Simulation summary

| compound | symmetry | system | functional | result |
|---|---|---|---|---|
| trigonal LaInTeO₆ | P312, No. 149 | - | r²SCAN shifted to the HSE06 gap | refractive index extrapolated to infinite wavelength 1.87; high-frequency dielectric constant 3.51; index of refraction at 589 nm 1.90; birefringence in the long-wavelength limit 0.028; birefringence Δn at 589 nm 0.029; νd 43 |
| monoclinic PmSeCl | P2₁/m, No. 11 | - | r²SCAN+rVV10 | density-of-states mass of conduction electrons 2.7 m₀; NC (300 K) 1.1e+20 cm⁻³; energy distance from the lowest conduction band to the next 0.30 eV; valence-band hole effective mass 0.51 m₀; hole DOS mass mdh 1.4 m₀; valence band effective density of states Nv at 300 K 4.1e+19 cm⁻³ |
| cubic MgAgSb | F4̄3m, No. 216 | 121Sb Mössbauer effect | DFT (r2SCAN) | δIS (Sb, rel. to InSb) 1.64 mm/s; Sb quadrupole coupling constant 0.00 mm/s |
| C15H10O6Zn | P2/c | - | r²SCAN+rVV10 | energy above the convex hull 181 meV atom⁻¹; E_coh per atom 5.35 eV per atom; crystal density 1.90 g/cc |
| tetragonal FeRh₄PdGa₂ | P4/mmm, No. 123 | - | DFT (r2SCAN) | local magnetic moment on Fe 3.41 Bohr magnetons; local magnetic moment on Rh 0.61 Bohr magnetons; local magnetic moment on Pd 0.36 Bohr magnetons |
| rhombohedral K₂Zr(BO₃)₂ | R3̄m, No. 166 | - | r²SCAN shifted to the HSE06 gap | threshold energy for direct absorption of 1 per micrometer 6.26 eV; theoretical optical absorption onset relative to Eg 0.96 eV; threshold energy for direct absorption of 10 per micrometer 6.47 eV; direct-transition absorption coefficient α(589 nm) 0.00 per μm; ideal solar conversion efficiency of a 0.5 micron thick PV cell without phonon-assisted absorption 0.0 % |
| tetragonal LaCu₂Sb₂O₄Te₂ | I4/mmm, No. 139 | - | r²SCAN+rVV10 | modulus of the copper nuclear quadrupole coupling e²Qq/h 3.63 MHz; highest zero-field quadrupole resonance frequency of the Cu nuclei 1.81 MHz; zz component of the Sb electric-field-gradient tensor in its principal axis system -18.9 ×10²¹ V/m²; EFG asymmetry parameter η at the Sb site 0.00; modulus of the antimony nuclear quadrupole coupling e²Qq/h 248 MHz; highest zero-field quadrupole resonance frequency of the Sb nuclei 74.4 MHz |
| CaAg2Si2 | P4/nmm | - | DFT (r2SCAN) | ρλ along the worst axis 16.9 ×10⁻¹⁶ Ω m² |
| orthorhombic SrLaPd₂ | Amm2, No. 38 | - | DFT (r2SCAN) | modulus of the lanthanum nuclear quadrupole coupling e²Qq/h 15.9 MHz; highest zero-field quadrupole resonance frequency of the La nuclei 3.41 MHz |
| trigonal Y₂Cu₇Al₁₂ | P3̄, No. 147 | - | DFT (r2SCAN) | average QTAIM atomic volume of Y 15.9 Å^3; average QTAIM atomic volume of Cu 25.6 Å^3; average QTAIM atomic volume of Al 10.3 Å^3 |
| monoclinic K₂TlSeS | P2₁/m, No. 11 | - | r²SCAN+rVV10 | zz component of the Tl electric-field-gradient tensor in its principal axis system 38.6 ×10²¹ V/m²; EFG asymmetry parameter η at the Tl site 0.68; zz component of the Se electric-field-gradient tensor in its principal axis system 33.0 ×10²¹ V/m²; EFG asymmetry parameter η at the Se site 0.28; zz component of the S electric-field-gradient tensor in its principal axis system 10.8 ×10²¹ V/m²; EFG asymmetry parameter η at the S site 0.02 |
| tetragonal TaFeRhIr | I4̄m2, No. 119 | - | r²SCAN + spin-orbit coupling | mL(Fe) with spins along the c direction 0.083 Bohr magnetons; orbital contribution to the Fe magnetic moment with spins oriented along the a axis 0.061 Bohr magnetons |
| monoclinic NaLiSiAs₂ | C2/m, No. 12 | - | hybrid DFT (HSE06) | theoretical energy gap 0.60 eV |
| monoclinic Pt₂As | C2/m, No. 12 | - | DFT (r2SCAN) | real part of the dielectric constant at a wavelength of 633 nm -3.3; ε″(633 nm) 22 |
| Ba2LaIn2Bi4 | C2/m | - | r²SCAN+rVV10 | ε2 at 0.5 eV excluding the intraband (Drude) term 13; ε2 at 0.75 eV excluding the intraband (Drude) term 12; ε2 at 1 eV excluding the intraband (Drude) term 12; ε2 at 1.25 eV excluding the intraband (Drude) term 13; ε2 at 1.5 eV excluding the intraband (Drude) term 11; ε2 at 2 eV excluding the intraband (Drude) term 14 |
| MnHCO3 | P21/c | - | r²SCAN+U+rVV10 | a-axis electron effective mass 3.6 m₀; electron effective mass perpendicular to the ab plane 9.8 m₀; electron effective mass along [010] 14 m₀ |